HSE06-D3(BJ)//r2SCAN+rVV10 gives MoOF4 adsorbed on amorphous Si3N4 with 4.3 NH2 and 4.3 NH per nm² (1.16 nm² cell) (remark: not checked against measurements; an electron probably moves on adsorption; one patch of a glass that a learned potential made; the slab has a lower form) an energy of molecular adsorption, with negative values meaning bound of -1.61 eV.
HSE06 gives Co on Ga's site in InGaZnO4 [P2/m] (Ga and Zn ordered in rows, charge 0, spin 2, about Cs symmetry) a summed spin population Σρ(Co) of 3.17 electrons, a summed spin population Σρ(Ga) of 0.01 electrons, a summed spin population Σρ(In) of 0.00 electrons, a summed spin population Σρ(O) of 0.79 electrons and a summed spin population Σρ(Zn) of 0.03 electrons.
scalar-relativistic PBE0 gives a pair of neutral O and Cl atoms in vacuum (lowest state found, impact parameter b = 0, vs. Ecm) (remark: not checked against measurements) a closest-approach distance at 1000 eV of 0.3363 angstrom and a closest-approach distance at 3000 eV of 0.2048 angstrom.
ωB97X-D3(BJ) predicts that the transition state of the gas-phase reaction HfCpCl3 + Si(OCH3)(OSiH3)3 → Hf(OSi(OSiH3)3)CpCl2 + CH3Cl (singlet path; second reactant: a molecular model of a methoxy group; surface modeled: silica) has an unsigned imaginary frequency νi of 597 cm-1 and a net Hirshfeld charge on the first reactant moiety of -0.05 e.
RPBE//rev-vdW-DF2 gives MeCp adsorbed on Ir(111) precovered with 5.6 CO per nm² (1.61 nm² surface supercell) (remark: the same calculation in rev-vdW-DF2 missed its lab check on clean surfaces; the clean surface's cell may differ in width) an E_ads − E_ads(clean surface), positive if weaker of 0.78 eV.
PBE0-D3(BJ)//ωB97X-D3(BJ) predicts that the gas-phase DEA channel HfCl(OH) + e⁻ → HfCl + OH⁻ (remark: not checked against measurements; the spin-orbit correction may lower a closed shell slightly too much) has a 0 K thermochemical limit for the reaction of 4.02 eV.
DD-PBE0 gives F on O's site in amorphous In2O3 (at an O site originally bonded to In at 2.12 Å, In at 2.13 Å, In at 2.26 Å, In at 2.36 Å) (remark: a learned potential made the glass; not checked against measurements; one site in one model) a V_O filling energy per ½F₂ (charge 0 vacant, +1 occupied, εF at the CBM, negative if energy is released) of -4.40 eV and a V_O filling energy per ½F₂ (charge +2 vacant, +1 occupied, εF at the CBM, negative if energy is released) of -4.49 eV.
HSE06 on r2SCAN geometries gives an O atom (bonded to 3 Ga at 1.83 to 2.07 Å) in Ga₂O₃ in the amorphous state (no defects, quench #3) (remark: such values missed their lab check; a learned potential made the glass) an electric quadrupole coupling constant C_Q of the O-17 nucleus of 4.39 MHz.
r2SCAN+rVV10 gives the reaction GeH2(g) → GeH2* (addition to dangling bonds; the Ge atom bridges the two sites) at the two atoms of one dimer (bare Ge and bare Ge) on clean Ge(001)-2×1 (2.56 nm² cell) a zero-point energy correction to the reaction energy from the separated reactants to the product of 0.13 eV.
binary-encounter-Bethe (BEB) theory on Hartree-Fock orbitals with an ωB97M-V threshold predicts that gaseous MoOF3 (name: trifluorooxomolybdenum) (remark: not checked against measurements; Hartree-Fock's electronic state may differ from DFT's) has an electron-impact TICS at 70 eV of 6.74 Å², an electron-impact TICS at 100 eV of 7.34 Å², an electron-impact TICS at 200 eV of 6.86 Å², an electron-impact TICS at 500 eV of 4.59 Å² and an electron-impact TICS at 1000 eV of 2.93 Å².
a collision-limit estimate on ωB97M-V//PBE0-D3(BJ) with Lindemann falloff predicts that the gas-phase reaction CH3CH(CH3)NCCH2 → CH3CHCH3 + CH2CN (remark: not checked against measurements) has a log10 of the upper limit to the rate constant in s⁻¹ at 300 °C in 100 Pa of N₂ of -1.2.
PBE0-D3(BJ)/SMD//B3LYP-D4 gives the aqueous cleavage of the Si-O bond of SiF3-OSiH3 (a cluster model of SiO2) by OH⁻ with N(CH3)4⁺ (3 further explicit waters, etchant at 1 mol/L, its parts already together, associative path) (remark: this method missed its lab check) a ΔG‡(25 °C, largest rise from reactants or any earlier minimum) of 68.9 kJ mol⁻¹ and a common logarithm of the transition-state theory (TST) rate per bond per second with 1 molar pre-associated etchant at 25 °C of 0.7.
r2SCAN+rVV10 predicts that the reaction RuO4 → RuO4* (between the inhibitors) at a full inhibitor layer of butanethiol (bound by BuSH → C4H9S* + ½ H2; 5.7 per nm²) on bare Ru(0001) (1.57 nm² cell) (remark: not checked against measurements; the inhibitors move aside, over an unknown barrier; the top may be a constrained point on the way into the layer) has a transition-state energy relative to the separated reactants of 0.16 eV.
transition-state theory with Eckart tunneling on r2SCAN-D4//ωB97X-D3(BJ) gives the gas-phase addition pathway from VOCl₃ + NH₃ to V(NH₂)(OH)Cl₃ (remark: not checked against measurements; may be far slower at low pressure) a base-10 logarithm of the limiting high-pressure rate constant k∞ in cm³ molecule⁻¹ s⁻¹ at 100 °C of -34.5, a base-10 logarithm of the limiting high-pressure rate constant k∞ in cm³ molecule⁻¹ s⁻¹ at 200 °C of -30.2, a base-10 logarithm of the limiting high-pressure rate constant k∞ in cm³ molecule⁻¹ s⁻¹ at 300 °C of -27.3 and a base-10 logarithm of the limiting high-pressure rate constant k∞ in cm³ molecule⁻¹ s⁻¹ at 400 °C of -25.2.
PBE0-D3(BJ) on r2SCAN+rVV10 geometries predicts that one Xe atom in sp²-bonded amorphous phase of BN (at the migration bottleneck of one model cell, inside a ring containing 8 B and 8 N, centre 2.3 Å from the nearest atom of the guest-free glass, minimum guest–host distance 2.69 Å (Xe–B)) (remark: not checked against measurements; the glass is a bond-switching model) has an energy barrier for permeation from the gas phase to the highest saddle point on the most favourable path through the glass of 4.10 eV and a diffusion energy barrier ΔE_diff (top of the easiest pathway through the glass, with the lowest-energy site as zero) of 3.41 eV.
r2SCAN+rVV10 gives SH occupying one selenium site in suspended monolayer InSe (remark: depends on the cell's size; a lower bound, as the guest's own compounds aren't counted; not checked against measurements) a formation energy when neutral (In-rich, with S from α-S and H from H2 gas) of 0.23 eV and a formation energy when neutral (Se-rich, with S from α-S and H from H2 gas) of 1.43 eV.